Crystal; Case; Theory; Remark; Result
amorphous phase of In-Ga-Zn-O with 5:1:6 cation stoichiometry; O atom (of those within 4 Å) whose 1s level changes most at an O vacancy holding one H (charge +1); HSE06 on r2SCAN geometries; "such values missed their lab check; a learned potential made the glass; some sites include a lasting rearrangement of the glass"; size of the quadrupole coupling C_Q of ¹⁷O (mean over the 7 sites where it's bonded to 1 In and 3 Zn) 2.73 MHz
indium zinc oxide (amorphous, 2 In per 1 Zn); O atom (of those within 4 Å) whose 1s level changes most at an O vacancy (charge 0); LAK on r2SCAN geometries; "such values missed their lab check; a learned potential made the glass; some sites may ionize in a larger cell; some sites aren't minima in HSE06; some sites include a lasting rearrangement of the glass"; "size of the quadrupole coupling C_Q of ¹⁷O (mean over 23 sites) 3.14 MHz; size of the quadrupole coupling C_Q of ¹⁷O (lowest of 23 sites) 1.04 MHz; size of the quadrupole coupling C_Q of ¹⁷O (highest of 23 sites) 5.24 MHz; scatter (1σ) of the size of the quadrupole coupling C_Q of ¹⁷O (over 23 sites) 1.39 MHz; size of the quadrupole coupling C_Q of ¹⁷O (mean over the 7 sites where it's bonded to 3 In) 4.72 MHz; size of the quadrupole coupling C_Q of ¹⁷O (mean over the 6 sites where it's bonded to 3 In and 1 Zn) 2.23 MHz"
amorphous Ga-Zn oxide (Ga:Zn = 1:1); hydroxyl's O at interstitial H (charge +1); HSE06 on r2SCAN geometries; "such values missed their lab check; a learned potential made the glass; some sites include a lasting rearrangement of the glass"; "size of the quadrupole coupling C_Q of ¹⁷O (mean over the 9 sites where it's bonded to 1 Ga and 2 Zn) 4.85 MHz; size of the quadrupole coupling C_Q of ¹⁷O (mean over the 5 sites where it's bonded to 3 Zn) 5.76 MHz"
amorphous phase of In-Ga-Zn-O with 1:1:4 cation stoichiometry; O atom (of those within 4 Å) whose 1s level changes most at an O vacancy (charge +2); LAK on r2SCAN geometries; "such values missed their lab check; a learned potential made the glass; some sites include a lasting rearrangement of the glass"; "size of the quadrupole coupling C_Q of ¹⁷O (mean over 24 sites) 2.94 MHz; size of the quadrupole coupling C_Q of ¹⁷O (lowest of 24 sites) 0.94 MHz; size of the quadrupole coupling C_Q of ¹⁷O (highest of 24 sites) 5.48 MHz; scatter (1σ) of the size of the quadrupole coupling C_Q of ¹⁷O (over 24 sites) 1.34 MHz; size of the quadrupole coupling C_Q of ¹⁷O (mean over the 4 sites where it's bonded to 1 Ga and 3 Zn) 2.58 MHz; size of the quadrupole coupling C_Q of ¹⁷O (mean over the 5 sites where it's bonded to 1 In, 1 Ga and 1 Zn) 4.54 MHz"